[rev-vdW-DF2//r2SCAN+rVV10] alpha-AlF3 (01-12), 6-fold coordinated site, ligand transfer F* + B(CH3)3 → CH3* + BF(CH3)2, which hands CH3 to a top Al atom (originally bonded to 6 F), 1.92 nm² slab cell (remark: not checked against measurements): E(most strongly bound state found) − E(separated reactants) = -0.78 eV, energy of the separated products relative to the most strongly bound state found = 1.21 eV
[r2SCAN] GaN, Fe-B pair (Fe_Ga–B_Ga), total magnetic moment 5 μB for q = 0 and 4 μB for q = -1: total mass-weighted distortion ΔQ (0/-1) = 0.98 amu^½ Å, largest atom displacement on changing charge state, 0/-1 = 0.08 Å
[DD-PBE0 on HSE06 geometries] monoclinic ZrO2 [P21/c], Ti on Zr's site next to a vacancy of O, charge -1, spin 1/2, on the O site with 3 Zr at a mean 2.09 Å, about C1 symmetry, nucleus: O with 2 Zr at 2.03 to 2.05 Å and 1 Ti at 2.06 Å, 2.06 Å from the atom with the most spin: isotropic hyperfine interaction with the oxygen-17 nucleus = 4.77 MHz, anisotropic ¹⁷O hyperfine coupling constant b (A∥ = a + 2b) = -1.67 MHz, oxygen-17 quadrupole coupling constant (QCC) = 0.56 MHz, spin-up minus spin-down electron count in the atom's Voronoi cell = 0.009 electrons
[r2SCAN] a-InGaZnO (In:Ga:Zn = 1:4:1), Ga atom (bonded to 5 O at 1.84 to 2.22 Å), quenched sample no. 4, free of defects (remark: such values missed their lab check; a learned potential made the glass): nuclear quadrupole coupling constant C_Q of ⁷¹Ga = -6.5 MHz, asymmetry parameter η of the electric field gradient tensor = 0.84
[LDA] Pca2₁ ZrO2 with 6.25% Sr on cation sites, compensated by vacancies on 3.12% of O sites, εxx = εyy = +2% referred to the polar phase's (001) plane, this phase's own lowest-energy orientation, one SQS realization, Zr30Sr2O62 (remark: not checked against measurements): ΔE relative to the polar Pca2_1 film = -17.3 meV per formula unit
[r2SCAN ΔSCF] amorphous InGaO_x (In/Ga = 1/2), random atom, pristine (remark: not checked against measurements; a learned potential made the glass): average O 1s binding energy shift of 64 sites with respect to the O average in the defect-free film = -0.02 eV, O 1s core-level binding energy shift relative to the O average in the defect-free film (minimum over 64 sites) = -0.87 eV, highest of 64 site-resolved oxygen 1s binding-energy shifts, with the oxygen mean in the defect-free film taken as zero = 1.11 eV, 1-standard-deviation spread of the O 1s XPS chemical shift over 64 sites = 0.44 eV, average O 1s chemical shift for oxygen bonded to 3 Ga (12 sites, relative to the mean oxygen binding energy in the defect-free film) = 0.33 eV, O 1s core-level shift (CLS) from the mean O 1s binding energy of the defect-free film, averaged over the 16 sites with 2 In and 1 Ga nearest neighbours = -0.23 eV
[rev-vdW-DF2 on r2SCAN+rVV10 geometries] amorphous phase of Y2Si2O7, one Kr atom, lowest-energy site in one cell, centered 2.43 Å from the nearest atom of the pristine glass, shortest contact Kr–O 2.86 Å (remark: not checked against measurements; a learned potential made the glass; bonds of the glass change): E(host + dissolved gas) − E(host) − E(free gas) = 0.94 eV
[r2SCAN] α-Al2O3, substitutional Bi on the Al site, total magnetic moment 0 μB for q = 0 and 1 μB for q = -1 (remark: such energies were too low in their lab check): E_abs for electron photoemission to the conduction band from q = -1 (vertical) = 2.37 eV, vertical emission energy for radiative capture of a hole by the defect in charge state -1 = 4.78 eV
[r2SCAN+rVV10] hydroxylated α-cristobalite SiO2(101) (single silanols, 4.9 OH/nm²), band of the bend of OH bonded to Si (mixed with the Si-O stretch of OH bonded to Si; motion of the slab's own bonds; 2 modes per cell) at the reacting site before the step O-H* + SiMe3(NC4H8) → O-SiMe2(NC4H8)* + CH4, 1.6 nm² per periodic cell (remark: such values missed their lab check in r2SCAN+rVV10): intensity-weighted band centre (harmonic) = 982 cm-1
[harmonic transition-state theory on optB88-vdW//rev-vdW-DF2] the reaction SiI2N(CH3)2* → N(CH3)2* + SiI2* on Si/Ti-terminated C54-TiSi2(131) (axes a < b < c) (remark: the same calculation in rev-vdW-DF2 missed its lab check on barriers; further bonds break past the saddle): common logarithm of the rate constant of the back reaction in s⁻¹ per site, at 300 °C and unit coverages = 7.9
[binary-encounter-Bethe (BEB) theory on G0W0 levels//ωB97X-D3(BJ)] gaseous WCl5(OiPr), name: pentachloro(isopropoxo)tungsten (remark: not checked against measurements): total ionisation cross section σ_ion for 100 eV electrons = 31.2 Å², total ionisation cross section σ_ion for 200 eV electrons = 24.4 Å², total ionisation cross section σ_ion for 500 eV electrons = 14.1 Å², total ionisation cross section σ_ion for 1000 eV electrons = 8.53 Å²
[HSE06] AlN, B-B pair (B_Al–B_Al), charge +1, spin 1/2, about C1 symmetry, nucleus: Al with 4 N at 1.85 to 1.96 Å, 1.96 Å from the atom with the most spin (remark: the isotropic part lacks core polarization): isotropic component of the aluminum-27 hyperfine interaction = -23.9 MHz, ²⁷Al dipolar hyperfine coupling b (A∥ = a_iso + 2b) = 1.01 MHz
[rev-vdW-DF2] reaction AlCl* → Al* + Cl* on Al/Rh-terminated RhAl(110) precovered with 4.9 AlCl per nm², slab cell with a surface area of 1.01 nm² (remark: the barrier may be too high, as the path starts above the reactants' lowest state): breaking Al-Cl bond distance at the TS = 3.27 Å, rigid-slab imaginary frequency at the first-order saddle point, given as a positive number = 48 cm-1, q_ads(TS), net Bader charge = 0.97 e, change in forward activation energy on including zero-point energy = -0.01 eV
[PBEsol] zinc-blende BN, vacancy-Mg pair (V_B–Mg_B), in the most stable geometry along its diffusion pathway (remark: the pair may not be bound; not checked against measurements): relaxation volume for q = -4, EF at the VBM = 14.3 Å³, relaxation volume in charge state -4 with the Fermi level at the conduction band minimum = 12.6 Å³
[r2SCAN] a-InGaZnO (In:Ga:Zn = 1:2:1), O atom (bonded to 1 In and 2 Ga; 2.91 Å from the defect) at an O vacancy (charge 0; the missing O was bonded to 2 Ga and 1 Zn; nearest metals Ga at 1.6 Å, Ga at 1.9 Å, Zn at 2.6 Å, Ga at 3.0 Å and Ga at 3.1 Å) (remark: not checked against measurements; a learned potential made the glass; with the core hole its sign may differ): ΔEB(O 1s, initial state) with respect to the pristine-film O average = -0.20 eV, initial-state O 1s core-level binding energy shift relative to the same atom in the defect-free structure = 0.02 eV
[r2SCAN ΔSCF on r2SCAN+rVV10 geometries] bare W(110), N atom (bonded to 3 F, and to W of the surface) of intact adsorbed NF3, coverage 0.88 per nm² (remark: its lab check passed, but had no case like this; at best metastable, as a reacted form is lower): BE(N 1s) relative to the Fermi edge with single-line experimental calibration = 404.97 eV
[r2SCAN+rVV10] hexafluoroacetylacetone (enol) adsorbed on bare bixbyite In2O3(111), non-dissociative adsorption, θ = 0.56 nm⁻² (remark: not checked against measurements): ΔE_ads (negative means binding) = -2.41 eV
[r2SCAN with HSE06 band edges] Si2CN4 [Aea2, #41], substitutional Ti on the C site, atoms exchanged with reservoirs of the pure elements (remark: not converged with the cell's size; not checked against measurements): E_form (EF at midgap) = -0.17 eV, most stable charge state with the Fermi level at midgap = 0.00 e
[PBEsol] Mo3Al [Pm-3n, #223], Cr3Si-type phase, stretched in the [100] direction under uniaxial stress conditions: Cauchy stress at 15% tensile strain = 36.4 GPa, Cauchy stress at 17.5% tensile strain = 38.6 GPa
[harmonic transition-state theory on optB88-vdW//rev-vdW-DF2] step from cyclo[CH(O)CHCHCH2CHCH]* and O* (initial state) to cyclo[CH(O)CHCHCHCHCH]* and OH* (final state) on the Rh(100) facet (remark: the same calculation in rev-vdW-DF2 missed its lab check on barriers; a lower minimum than the products' lies just after the saddle): common logarithm of the rate constant of the back reaction in s⁻¹ per site, at 300 °C and unit coverages = 0.8
[transition-state theory on r2SCAN+rVV10] amorphous SiOₓ with x = 1.5 (modelled as Si44O66), reaction Si-Si + H2 → Si-H + H-Si of one molecule with one Si-Si bond, at one 2.34 Å bond picked as typical, with the attacked Si bonded to 2 O and 2 Si, and the leaving Si to 4 Si at angles of 96°, 97° and 104° to the bond (remark: not checked against measurements; the glass is a bond-switching model; other bonds change too; no tunnelling or back reaction): log10(A/s⁻¹) at 900 °C (ZPE term included in A) = 12.6
[harmonic transition-state theory on optB88-vdW//rev-vdW-DF2] dissociation of adsorbed CH3CH(CH3)OH into adsorbed CH3C(CH3)OH and H on CH2CHCH2-precovered Ru(0001) (2.9 CH2CHCH2 per nm²), slab cell with a surface area of 1.02 nm² (remark: the same calculation in rev-vdW-DF2 missed its lab check on clean surfaces' barriers; any barrier to entering the layer is left out; may be too fast, as any rise to the separated fragments isn't counted): common logarithm of the reaction probability per surface collision from the gas phase at 300 °C, layer blocking not included = -6.0
[ωB97X-D3(BJ)] F + SiH2I2 → HF + SiHI2 (abstraction, gas phase): ΔrS(298 K, 1 bar) = 24.4 J/(mol K), ΔZPE_rxn = 0.2 kJ/mol
[RPBE//rev-vdW-DF2] surface reaction AlHF2_ads → AlF2_ads + H_ads on single-crystal Pt(111) (remark: this method puts whole depositions too far uphill): ΔE of reaction with adsorbates at infinite separation = -1.72 eV
[RPBE on r2SCAN geometries] WC [P-6m2, #187], vacancy-mediated migration of Re, W-site substitutional–vacancy pair, vacancy also on the W site (remark: not checked against measurements): impurity–vacancy binding energy (positive if attractive) = 0.12 eV
[r2SCAN] zinc-blende GaAs [F-43m], Be on Ga's site next to O on As's site, charge 0, C3v symmetry, local vibrational mode: the 2nd highest of 3, 2-fold degenerate: mode frequency (harmonic) = 403 cm-1, harmonic wavenumber for a supercell of 64 lattice sites with single-k-point sampling = 409 cm-1, harmonic wavenumber after ¹⁶O → ¹⁸O isotopic substitution of the defect's oxygen = 382 cm-1
[r2SCAN on HSE06 geometries] 4H-SiC [P63mc, #186], Ti-Cl pair (Ti_Si–Cl_C), 4H polytype, charge 0, spin 1/2, on the quasi-cubic site of C and the quasi-cubic site of Si, about Cs symmetry, nucleus: Si with 3 C at 1.82 to 1.84 Å and 1 Cl at 2.24 Å, 3.84 Å from the atom with the most spin, mean of 2 alike (remark: the ground state is unsure; the isotropic part lacks core polarization): ²⁹Si Fermi contact term = -18.9 MHz, anisotropic HF interaction constant b for ²⁹Si (defined by A∥ = a + 2b) = -1.67 MHz
[RPBE//rev-vdW-DF2] NiCp(NO) adsorbed on Si-terminated NiSi2(111) precovered with 7.8 H per nm², slab cell with a surface area of 1.15 nm² (remark: the same calculation in rev-vdW-DF2 missed its lab check on clean surfaces; the layer rearranges into a higher form than its reference, and a lower one may exist): binding energy to the surface (negative if bound) = 0.99 eV, adsorption energy penalty vs. the clean surface (positive = weaker binding) = 1.18 eV
[HSE06 ΔSCF] HfO2/GaN(0001), Ga atom (bonded to 4 N at 1.94 to 1.98 Å; 2.0 Å from the defect's centre; 1.6 Å into the GaN from the interface at the N face (000-1) of GaN) at an N dangling bond (backed by three Ga) (charge 0; spin moment 1 μB; 1.2 Å into the GaN from the interface at the N face (000-1) of GaN) in a stack (remark: atoms' shifts narrowly missed their lab check; one small model of the interface; the mean of any spin-split line): Ga 2p core-level shift relative to the mean binding energy inside defect-free GaN = -0.03 eV
[LAK on r2SCAN geometries] amorphous Ga-Zn oxide (Ga:Zn = 1:5), Zn atom (bonded to 4 O; 3.96 Å from the defect) at interstitial H (charge -1; as H on metal; nearest metals Zn at 1.6 Å, Zn at 1.7 Å, Zn at 2.5 Å, Zn at 3.0 Å and Ga at 3.0 Å) (remark: such values missed their lab check; a learned potential made the glass; usually not the lowest form at this charge; includes a lasting rearrangement of the glass): ⁶⁷Zn C_Q = 37.6 MHz
[LAK on r2SCAN geometries] amorphous InGaO_x (In/Ga = 1/1), O atom (bonded to 2 In and 1 Ga; 3.31 Å from the defect) at an O vacancy (charge 0; the missing O was bonded to 1 In and 2 Ga; nearest metals Ga at 1.4 Å, In at 1.9 Å, Ga at 2.2 Å, In at 3.6 Å and Ga at 3.7 Å) (remark: such values missed their lab check; a learned potential made the glass): ¹⁷O NMR quadrupolar coupling parameter C_Q = 4.89 MHz
[r2SCAN] interstitial hydrogen near the interfaces of a Hf0.5Zr0.5O2/SiO2 bilayer dielectric on Si(001), 1.7 Å into the amorphous SiO2 from interface 2, the first interface of SiO2 with Hf0.5Zr0.5O2, bonded to 1 O at charge +1, bonded to 2 Hf at charge -1, Fermi level at the VBM of Si, against H2 molecules (remark: one site in one model; not checked against measurements): E_form(q = +1) = 0.09 eV, E_form(q = 0) = 2.41 eV